First-principles data

Calculations on the neutral Pt$_{\mathrm{Ag}}$ defect in PtAgBi$_6$ (R$\bar{3}$, No. 148) (32-atom simulation cell) with r²SCAN (remark: doubtful) yield a density of states within about 0.4 eV of the Fermi energy of 0.445 states/eV per atom.
With r²SCAN, we obtain for B2 PdCu (Pm-3m) a density of states within about 0.4 eV of the Fermi energy of 1.036 states/eV per atom.
Calculations on Ba substituting for Sr (14-fold site) in Sr10Si10O (C2/m) (1 in 20) with HISS+SOC yield a density of states within about 0.4 eV of the Fermi energy of 0.217 states/eV per atom.
Calculations on the Mg$_{\mathrm{Sn}}$ defect (site 1 of 2) in Au$_3$In$_4$Sn$_2$ (P3m1, No. 156) (1-in-8 replacement) with r²SCAN yield a density of states within about 0.4 eV of the Fermi energy of 0.319 states/eV per atom.
With GGA-PBEsol, we obtain for a neutral Cd-on-Pb antisite in Zr5CdPb3 (P63/mcm) (36-atom cell) a density of states within about 0.4 eV of the Fermi energy of 0.826 states/eV per atom.
Calculations on Rh substituting for Pt (next to 12 Pt) in Pt7Cu (Fm-3m) (1 in 28) with HSEsol yield a density of states within about 0.4 eV of the Fermi energy of 0.830 states/eV per atom.
With PBEsol+SOC, we obtain for β-Sn (I4$_1$/amd, No. 141) a density of states within about 0.4 eV of the Fermi energy of 0.497 states/eV per atom.
Calculations on B substituting for O in Zr6NO (P-31c) (1 in 4) with HSE06 yield a density of states within about 0.4 eV of the Fermi energy of 0.491 states/eV per atom.
With GGA-PBEsol, we obtain for the As$_{\mathrm{Bi}}$ defect in Pd$_2$BiTe$_3$ (P$\bar{3}$m1, No. 164) (1-in-6 replacement) a density of states within about 0.4 eV of the Fermi energy of 0.470 states/eV per atom.
With v2-sregTM, we obtain for TiCu$_9$In$_2$ (C2/m, No. 12) a density of states within about 0.4 eV of the Fermi energy of 0.528 states/eV per atom.
With GGA-PBEsol, we obtain for the neutral V$_{\mathrm{Ba}}$ defect in Ba$_4$BiP (P4/mmm, No. 123) (24-atom simulation cell) a density of states within about 0.4 eV of the Fermi energy of 0.663 states/eV per atom.
With MS-PBEl, we obtain for In$_2$AlN$_2$As (Imm2, No. 44) a density of states within about 0.4 eV of the Fermi energy of 0.038 states/eV per atom.